- monoclinic Ge₃PbSe₄ in No. 8, under biaxial strain of +2% in the (010) plane: GGA-PBE energy relative to the unstrained cell 2.367 meV/atom, mean in-plane stress, positive in tension 0.501 GPa